Simulation summary

| formula | space group | system | functional | remark | result |
|---|---|---|---|---|---|
| homogeneous gas reaction in which SiHCl3 and BBr3 swap ligands to yield SiBrCl3 and BHBr2 | - | - | ωB97M-V//ωB97X-D3(BJ) | not checked against measurements | enthalpy barrier at 298 K with respect to the free reactants on the singlet potential energy surface 105.0 kJ/mol |
| H interstitial in amorphous InGaZnO4 | - | mean over 4 sites with 1 In and 1 Ga nearby | HSE06 | a learned potential made the glass; probably too shallow; leaves out levels buried in the valence band | Kohn-Sham eigenvalue of the occupied H state minus E_CBM (q = -1) -2.17 eV |
| the aqueous cleavage of the Ga-N bond of GaF2(H2O)-NHGa(OH)2(H2O) (a cluster model of GaN) by H2O2 (keeping its O-O bond) | - | 3 further explicit waters, etchant at 1 mol/L, a path on which the metal first binds the new group | PBE0-D3(BJ)/SMD//B3LYP-D4 | this method missed its lab check; the change with temperature is unreliable; the metal has fewer neighbors than in many solids, so may react far more easily than its film; the metal may hold too few waters; ωB97M-V's barriers on metals are below measured ones; forms with a further bridge, which can be much lower, were left out | log10 of the reaction rate per bond in 1/s from the Eyring equation at 80 °C with 1 M etchant 0.1 |
| monoclinic hafnium oxide | P21/c, No. 14 | pair made of a lutetium substitutional on hafnium and a tungsten substitutional on hafnium, spin-1/2 center with charge 0 and roughly C1 symmetry | HSE06 | - | total spin population on the Hf atoms 0.03 electrons; total spin population on the Lu atoms 0.00 electrons; total spin population on the O atoms 0.21 electrons; total spin population on the W atoms 0.76 electrons |
| amorphous phase of In-Ga-Zn-O with 5:1:6 cation stoichiometry | - | O atom (bonded to 4 Zn; 3.15 Å from the defect) at an O vacancy with one H 2.7 Å away (charge -1; as H on metal; the missing O was bonded to 1 In, 1 Ga and 1 Zn; the metals nearest to the vacant site are Ga at 1.6 Å, Zn at 1.7 Å, In at 2.3 Å, Zn at 3.2 Å and Zn at 3.7 Å) | r2SCAN | such values missed their lab check; a learned potential made the glass; it may ionize in a larger cell; metals trap two of the electrons, and in HSE06 such forms are almost never as stable as charge +1 | ¹⁷O quadrupolar coupling constant C_Q -2.74 MHz; asymmetry parameter of the nuclear quadrupole interaction 0.78 |
| CH3OH adsorbed on Ru(0001) with a precoverage of 5.9 CO nm⁻² | - | supercell area of 1.02 nm² | RPBE//rev-vdW-DF2 | the same calculation in rev-vdW-DF2 missed its lab check on clean surfaces | E_ads (negative if bound) -0.06 eV; adsorption energy difference from the bare surface (positive if weaker) 0.06 eV |
| TiO2:Y,Li (rutile, 1 Y_Ti + 1 Li_i in 16 f.u.) | - | lowest-energy configuration found, relaxed to zero stress, space group P1, parent rutile axes with a ≤ b | PBEsol on r2SCAN+rVV10 geometries | not checked against measurements; the rutile cell can't hold a distortion that may lower it | average Born effective charge of Ti along the a axis 5.79 e; avg. Ti Born effective charge (BEC, bb component) 5.89 e; Born effective charge along c averaged over all Ti ions 7.20 e; average Born effective charge of Y along the a axis 4.25 e; avg. Y Born effective charge (BEC, bb component) 4.32 e; Born effective charge along c averaged over all Y ions 4.84 e |
| alpha-quartz silica | P3221, No. 154 | pair made of a fluorine substitutional on oxygen and a tin substitutional on silicon, N↑ − N↓ equivalent to 1 μB at q = 0 and 0 μB at q = -1, higher-lying local minimum at q = 0 | HSE06 | it has rearranged away from the named sites | acceptor ionization energy (0/−) 4.25 eV; acceptor level (0/−) below Ec 3.58 eV |
| zirconium silicate (ZrSiO4) | I41/amd, No. 141 | pair made of a lanthanum substitutional on zirconium and an interstitial hydrogen atom, energetically preferred configuration in each charge state | HSE06 | the supercell may bias an open shell's anisotropy; not checked against measurements | dE_f/dε_∥ ((001) biaxial strain, tension positive, charge state +2, EF = E_VBM) -261 meV/%; dE_f/dε for uniaxial stress ∥ [100] (ε > 0 in tension, q = +2, EF = E_VBM, min. over orientations) -143 meV/%; strain coefficient of the formation energy (tension positive) for uniaxial loading along [100] with free lateral relaxation, most positive over orientations, charge +2, Fermi level at EV -106 meV/% |
| InP | F-43m | Ni on In's site at the In core of the 30° Shockley partial, Burgers vector 1/6⟨112⟩, line along ⟨110⟩, glide plane (111), core structure: glide set, with its core atoms paired along the line, one defect per 16.7 Å of line | HSE06 on r2SCAN geometries | not checked against measurements | stable q (core site, EF 65% of the way from VBM to CBM) 0.00 e; most stable charge state in the bulk with the Fermi level 65% of the way up the gap -1 e; charge transition level ε(0/-1) in the bulk, relative to the VBM 0.23 eV |
| layered hexagonal (held flat) ZnO with Zr on 2.08% of the cation sites and compensating vacancies on 2.08% of the cation sites | - | stress-free, one quasi-random Zn46ZrO48 cell | r2SCAN | the same calculation in HSE06 missed its lab check | calculated energy gap (counting any defect levels) 1.48 eV |
| Si(100)-(2×1), with one NH2 and one H on each dimer, and every NH2 on the same side of the row | - | band of the wag of NH2 bonded to Si (4 modes per cell), 1.2 nm² cell | rev-vdW-DF2 | - | mean harmonic wavenumber weighted by IR intensity 523 cm-1 |
| amorphous InGaO_x (In/Ga = 1/2) | - | O atom (bonded to 2 In and 1 Ga; 2.77 Å from the defect) at an O vacancy (charge 0; the missing O was bonded to 2 Ga; nearest metals Ga at 1.6 Å, Ga at 1.7 Å, Ga at 2.6 Å, In at 3.3 Å and In at 3.5 Å) | HSE06 on r2SCAN geometries | such values missed their lab check; a learned potential made the glass | ¹⁷O quadrupolar coupling constant C_Q 5.37 MHz |
| amorphous phase of In-Ga-Zn-O with 1:1:2 cation stoichiometry | - | O atom (bonded to 2 In and 2 Zn; 3.63 Å from the defect) at two interstitial H from a split H2 (charge 0; as one H on metal and a hydroxyl; the metals nearest to either H are Zn at 1.6 Å, Zn at 2.5 Å, In at 2.6 Å, In at 2.6 Å and In at 2.8 Å) | HSE06 on r2SCAN geometries | such values missed their lab check; a learned potential made the glass | ¹⁷O quadrupolar coupling constant C_Q -1.97 MHz |
| the reaction (CH3)3CNH2* → (CH3)3CNH* + H* on Mo(110) precovered with 5.3 I per nm² | - | 1.12 nm² cell | rev-vdW-DF2 | this method missed its lab check on clean surfaces' barriers; the layer rearranges into a higher form than its reference, and a lower one may exist | reaction barrier measured from the adsorbed reactant 0.97 eV; ETS(covered) − ETS(clean), both relative to the gas phase 0.92 eV |
| Ga on Al's site near the interface of amorphous Al2O3 on amorphous In3GaZn2O8 | - | 0.3 Å into the amorphous In3GaZn2O8 from interface 1, at a site bonded to 5 O, Fermi level at the VBM of amorphous In3GaZn2O8, against α-Ga and fcc Al | HSE06 | one site in one model; a hybrid's energy for a metal is a doubtful reference; not checked against measurements | formation energy of the 0 charge state 2.87 eV |